We ran hybrid DFT (HSE06) on HfTiO4 [I41md] and found that its computed band gap is 3.97 eV. Experimentally, HfTiO4 (orthorhombic, Pbcn) has an optical gap of 3.42 eV (nanostructure, nanocrystalline sputtered film, allowed indirect transition, optical transmission).

We ran DFT (r2SCAN) on MnTi7O16(101) surface [Pmm2] and found that its cation-site H2O adsorption energy is -0.96 eV, its cation-site NH3 adsorption energy is -1.46 eV and its cation-site adsorption energy of H2O relative to that of NH3 is 0.50 eV.

We ran r2SCAN+rVV10 on Hg3Ge17 [Fd-3m] and found that its net magnetization is 0.00 μB/atom.

We ran DFT (r2SCAN) on Rb9NaCu2O6 [C2/m] and found that its E_f is -1.09 eV atom⁻¹.

When Ta5Ni21Pt5Te10 [I-4] is calculated with DFT (r2SCAN), the computed band gap is 0.00 eV.

We ran DFT (r2SCAN) on KCdP [P63/mmc] and found that its atomic volume is 27.8 A^3/atom.

When GeAs(100) surface [C2/m] is calculated with DFT (r2SCAN), the ionization energy is 5.37 eV.

We ran DFT (r2SCAN) on MnBe2P2 [Pnnm] and found that its bulk modulus B0 is 82 GPa.

When Y6NiCuGe4 [P2/c] is calculated with DFT (r2SCAN), the E_f is -0.77 eV atom⁻¹.

When a He interstitial in Na2GeO3 [Cmc21] is calculated with DFT-PBEsol, the E_bind (single He interstitial) is -0.48 eV, the relaxation volume Ω_rel of an interstitial helium atom is 3.8 Å3 and the change in the cell's net magnetic moment due to a single helium interstitial is 0.00 μB.

We ran r2SCAN+rVV10 on PbCdBr4(210) surface [P212121] and found that its surface energy γ is 0.24 J m⁻².

When SrLaInS4 [P21] is calculated with r2SCAN+rVV10, the ρ is 4.24 g/cm^3, the ΔE vs. competing phases is 84 meV/atom and the cohesion energy is 4.85 eV atom⁻¹.